With PET-MAD-S 1.6 (machine-learned potential), we obtain for orthorhombic SeSn2Te2 [Cmc21, No. 36] (-1.5% uniaxial strain along [100]) a volume per atom of 31 Å^3/atom.
With SCAN0, we obtain for Cs4RbKP2 [P-6m2] a calculated Eg^dir of 1.530 eV.